Computed values

r²SCAN run on C on Ga's site with added H near the interface of Si3N4 on the polar faces of GaN, 5.7 Å into the GaN from interface 1, the Ga face, (0001), of GaN against Si3N4 (remark: one site in one model; not checked against measurements) finished: binding energy of H (positive for bound) referenced to the H interstitial 4.9 Å deep in GaN, EF at the conduction-band minimum of GaN = 2.48 eV